{"formula": "WMoS2Se2", "case": "sheet, +1.5% biaxial strain in its plane", "xc": "HSE06@PBE", "ionization energy [eV]": 5.67}
{"formula": "GeSSe", "case": "freestanding sheet", "xc": "GGA-PBEsol", "remark": "doubtful", "ionization energy [eV]": 5.92}
{"formula": "AlPN2", "case": "freestanding sheet", "xc": "HSE", "ionization energy [eV]": 6.72}
{"formula": "InSbTe3", "case": "freestanding sheet, in-plane ε_xx = ε_yy = +1.6%", "xc": "PBE+D3(BJ)", "remark": "doubtful", "ionization energy [eV]": 5.29}
{"formula": "GaSe", "case": "freestanding sheet", "xc": "GGA-PBE", "ionization energy [eV]": 5.84}
{"formula": "SbInSe2Te", "case": "freestanding sheet, in-plane ε_xx = ε_yy = +1%", "xc": "PBE+D3", "ionization energy [eV]": 5.30}
{"formula": "InSe", "case": "freestanding sheet, ΔL/L_0 = +2.4% along the in-plane direction orthogonal to a shortest lattice vector, other dimensions clamped", "xc": "GGA-PBE", "ionization energy [eV]": 5.88}
{"formula": "CoCl2", "case": "freestanding sheet, ΔL/L_0 = +2% along the in-plane direction orthogonal to a shortest lattice vector, other dimensions clamped", "xc": "GGA-PBE", "ionization energy [eV]": 6.32}
{"formula": "Sn3Se5S", "case": "freestanding sheet, in-plane ε_xx = ε_yy = +2%", "xc": "GGA-PBEsol", "remark": "doubtful", "ionization energy [eV]": 6.22}
{"formula": "In2SeS", "case": "freestanding sheet", "xc": "PBE+D4", "remark": "doubtful", "ionization energy [eV]": 6.30}
{"formula": "WMoS4", "case": "sheet", "xc": "GGA-PBE", "ionization energy [eV]": 5.82}
{"formula": "InGaS2", "case": "freestanding sheet, cell parameters taken from InGaSe2", "xc": "HSE03", "ionization energy [eV]": 6.54}
{"formula": "Bi3SbTe6", "case": "sheet, +2% uniaxial strain along a shortest lattice vector", "xc": "optB86b-vdW", "ionization energy [eV]": 5.47}
{"formula": "InTe", "case": "freestanding sheet, cell parameters taken from InSe", "xc": "r²SCAN", "ionization energy [eV]": 5.02}
{"formula": "Zr4S5Se3", "case": "sheet, +1.6% biaxial strain in its plane", "xc": "HSE06@PBE", "ionization energy [eV]": 6.52}
{"formula": "Pt2SSe3", "case": "freestanding sheet, in-plane ε_xx = ε_yy = +2%", "xc": "LDA", "remark": "doubtful", "ionization energy [eV]": 5.59}
{"formula": "InGaSe2", "case": "freestanding sheet", "xc": "r²SCAN", "remark": "doubtful", "ionization energy [eV]": 6.28}
{"formula": "MoS3", "case": "freestanding sheet, +1.5% uniaxial strain along the shortest lattice vector", "xc": "r²SCAN", "remark": "doubtful: the cells may differ in a second way, such as a distortion that only some of them made, so their differences needn't come from the stated change", "ionization energy [eV]": 6.73}
{"formula": "HfPtS2Se2", "case": "freestanding sheet, in-plane ε_xx = ε_yy = +3.2%", "xc": "SCAN", "remark": "doubtful", "ionization energy [eV]": 6.22}
{"formula": "Hf2TiS5Se", "case": "freestanding sheet", "xc": "HSE", "ionization energy [eV]": 6.44}
{"formula": "TiBr2", "case": "freestanding sheet, +2.4% uniaxial strain along the shortest lattice vector", "xc": "r2SCAN+rVV10", "ionization energy [eV]": 4.56}
{"formula": "MnBr2", "case": "sheet, on the lattice of MnCl2", "xc": "PBEsol+U", "ionization energy [eV]": 6.33}
{"formula": "W2Mo2S7Se", "case": "freestanding sheet, in-plane ε_xx = ε_yy = +0.5%", "xc": "HSE", "remark": "doubtful", "ionization energy [eV]": 6.07}
{"formula": "Bi2Te2Se", "case": "freestanding sheet, in-plane ε_xx = ε_yy = +3%", "xc": "MS2", "remark": "doubtful", "ionization energy [eV]": 6.19}